Formula & System & Functional & Remark & Shift of the onset of the O K-edge absorption (relative to the same atom without the defect) [eV] & Shift of the centroid of the O K-edge absorption (relative to the same atom without the defect) [eV] \\
\hline
amorphous In-Zn oxide (In:Zn = 1:5) & O atom (neighbours Zn at 2.03 Å (which has 4 O), In at 2.15 Å (5 O), In at 2.21 Å (5 O), In at 2.28 Å (6 O); 2.7 Å from the defect) at an O vacancy (charge 0; the missing O was bonded to 1 In and 3 Zn; nearest metals Zn at 1.7 Å, Zn at 1.8 Å, Zn at 2.1 Å, In at 2.2 Å and Zn at 2.9 Å) & r2SCAN with a full core hole & such values missed their lab check; a learned potential made the glass; it may ionize in a larger cell & -0.18 & 0.03 \\